First-principles data

formula; space group; method; formation energy [eV/atom]; observed
CuI; Pnma; DFT (r2SCAN); -0.18; CuI (F-43m): formation enthalpy = -16.9 kcal/mol, or -0.366 eV/atom (from solid iodine)
Fe₅As₂Te₂; C2/m; DFT (r2SCAN); -0.05; -
MnHfW₃O₁₂; R3̄; hybrid DFT (HSE06); -2.41; -
Hg₅Cd₅Se₄S₆; P2; r2SCAN+rVV10; -0.48; -